Simulation summary

Formula & Case & Method & Remark & Result \\
\hline
amorphous indium gallium zinc oxide with an atomic ratio of In:Ga:Zn = 3:2:1 & O atom (bonded to 3 In and 1 Ga; 2.99 Å from the defect) at interstitial H (charge -1; as H on metal; nearest metals In at 1.8 Å, In at 1.9 Å, Ga at 2.9 Å, Ga at 3.0 Å and Ga at 3.1 Å) & r2SCAN & such values missed their lab check; a learned potential made the glass; usually not the lowest form at this charge; includes a lasting rearrangement of the glass & ¹⁷O C_Q -1.99 MHz; quadrupolar asymmetry parameter η$_Q$ 0.57 \\
amorphous oxide of In and Ga in the atomic ratio 2:1 & O atom (bonded to 2 In and 1 Ga at 1.81 to 2.20 Å), quenched sample no. 5, free of defects & LAK on r2SCAN geometries & such values missed their lab check; a learned potential made the glass & ¹⁷O C_Q 5.02 MHz \\
amorphous indium gallium zinc oxide with an atomic ratio of In:Ga:Zn = 4:1:1 & O atom (bonded to 2 Ga and 2 Zn at 1.83 to 2.41 Å), quenched sample no. 5, free of defects & r2SCAN with semicore states & such values missed their lab check; a learned potential made the glass & ¹⁷O C_Q -3.99 MHz \\
amorphous oxide of In and Ga in the atomic ratio 1:5 & O atom (bonded to 1 In and 2 Ga; 3.58 Å from the defect) at an O vacancy holding one H (charge +1; as H on metal; the missing O was bonded to 1 In and 2 Ga; nearest metals Ga at 1.9 Å, Ga at 2.1 Å, In at 2.2 Å, Ga at 3.6 Å and Ga at 3.6 Å) & LAK on r2SCAN geometries & such values missed their lab check; a learned potential made the glass & ¹⁷O C_Q 5.69 MHz \\
amorphous oxide of In and Zn in the atomic ratio 1:2 & O atom (bonded to 4 Zn at 1.98 to 2.02 Å), quenched sample no. 5, free of defects & r2SCAN with semicore states & such values missed their lab check; a learned potential made the glass & ¹⁷O C_Q -2.49 MHz \\
amorphous indium gallium zinc oxide with an atomic ratio of In:Ga:Zn = 1:4:1 & O atom (bonded to 2 In, 1 Ga and 1 Zn at 1.86 to 2.34 Å), quenched sample no. 4, free of defects & LAK on r2SCAN geometries & such values missed their lab check; a learned potential made the glass & ¹⁷O C_Q -3.10 MHz \\
amorphous indium gallium zinc oxide with an atomic ratio of In:Ga:Zn = 1:1:4 & O atom (bonded to 1 Ga and 2 Zn; 3.57 Å from the defect) at an O vacancy (charge +2; the missing O was bonded to 4 Zn; nearest metals Zn at 1.9 Å, Zn at 2.0 Å, Zn at 2.2 Å, Zn at 2.5 Å and Zn at 3.4 Å) & LAK on r2SCAN geometries & such values missed their lab check; a learned potential made the glass; includes a lasting rearrangement of the glass & ¹⁷O C_Q -2.94 MHz \\
amorphous oxide of Ga and Zn in the atomic ratio 5:1 & O atom (neighbours Ga at 1.80 Å (which has 3 O), Ga at 1.90 Å (4 O), Ga at 1.92 Å (5 O); 2.82 Å from the defect) at an O vacancy holding one H (charge +1; as H on metal; the missing O was bonded to 3 Ga; nearest metals Ga at 1.7 Å, Ga at 1.8 Å, Ga at 2.6 Å, Ga at 3.3 Å and Ga at 3.4 Å) & LAK on r2SCAN geometries & such values missed their lab check; a learned potential made the glass; includes a lasting rearrangement of the glass & ¹⁷O C_Q 4.04 MHz; quadrupolar asymmetry parameter η$_Q$ 0.39 \\
amorphous oxide of In and Ga in the atomic ratio 1:2 & O atom (bonded to 4 In at 2.10 to 2.29 Å), quenched sample no. 5, free of defects & LAK on r2SCAN geometries & such values missed their lab check; a learned potential made the glass & ¹⁷O C_Q -2.90 MHz \\
amorphous Ga-Zn oxide (Ga:Zn = 2:1) & O atom (bonded to 3 Ga; 4.00 Å from the defect) at an O vacancy holding one H (charge +1; as H on metal; the missing O was bonded to 3 Ga; nearest metals Ga at 1.8 Å, Ga at 1.9 Å, Ga at 2.8 Å, Ga at 3.5 Å and Ga at 3.7 Å) & HSE06 on r2SCAN geometries & such values missed their lab check; a learned potential made the glass; includes a lasting rearrangement of the glass & ¹⁷O C_Q 5.79 MHz \\
amorphous oxide of In and Zn in the atomic ratio 5:1 & O atom (bonded to 2 In and 1 Zn at 1.89 to 2.12 Å), quenched sample no. 5, free of defects & LAK on r2SCAN geometries & such values missed their lab check; a learned potential made the glass & ¹⁷O C_Q 4.52 MHz \\
amorphous indium gallium zinc oxide with an atomic ratio of In:Ga:Zn = 2:1:1 & O atom (bonded to 2 In and 2 Zn; 3.79 Å from the defect) at an O vacancy with one H 2.1 Å away (charge -1; as H on metal; the missing O was bonded to 2 In and 1 Ga; the metals nearest to the vacant site are Ga at 1.5 Å, In at 1.7 Å, In at 2.3 Å, Ga at 3.8 Å and In at 3.9 Å) & LAK on r2SCAN geometries & such values missed their lab check; a learned potential made the glass; metals trap two of the electrons, and in HSE06 such forms are almost never as stable as charge +1 & ¹⁷O C_Q 4.01 MHz \\
a-Ga$_2$O$_3$ & O atom (bonded to 3 Ga at 1.83 to 2.08 Å), quenched sample no. 8, free of defects & r2SCAN with semicore states & such values missed their lab check; a learned potential made the glass; the sign means little, as η is near 1 & ¹⁷O C_Q -5.27 MHz \\
amorphous indium gallium zinc oxide with an atomic ratio of In:Ga:Zn = 1:3:6 & O atom (bonded to 2 Ga and 1 Zn; 3.29 Å from the defect) at interstitial H (charge +1; as a hydroxyl; nearest metals Ga at 2.4 Å, Zn at 2.6 Å, Zn at 2.6 Å, Ga at 2.8 Å and Zn at 3.1 Å) & r2SCAN & such values missed their lab check; a learned potential made the glass & ¹⁷O C_Q 6.14 MHz; quadrupolar asymmetry parameter η$_Q$ 0.14 \\
amorphous Ga-Zn oxide (Ga:Zn = 1:2) & O atom (bonded to 4 Zn; 3.66 Å from the defect) at an O vacancy holding one H (charge -1; as H on metal; the missing O was bonded to 1 Ga and 3 Zn; nearest metals Ga at 1.7 Å, Zn at 1.9 Å, Zn at 2.1 Å, Zn at 2.3 Å and Ga at 3.5 Å) & LAK on r2SCAN geometries & such values missed their lab check; a learned potential made the glass; metals trap two of the electrons, and in HSE06 such forms are almost never as stable as charge +1 & ¹⁷O C_Q 1.63 MHz \\
amorphous In-Ga oxide (In:Ga = 3:1) & O atom (bonded to 2 In and 1 Ga; to 3 In and 1 Ga without the defect; 3.08 Å from the defect) at an O vacancy with one H 2.3 Å away (charge -1; as H on metal; the missing O was bonded to 4 In; the metals nearest to the vacant site are Ga at 1.6 Å, In at 2.2 Å, In at 2.3 Å, In at 2.6 Å and In at 3.7 Å) & HSE06 on r2SCAN geometries & such values missed their lab check; a learned potential made the glass; it may ionize in a larger cell; metals trap two of the electrons, and in HSE06 such forms are almost never as stable as charge +1 & ¹⁷O C_Q 3.74 MHz \\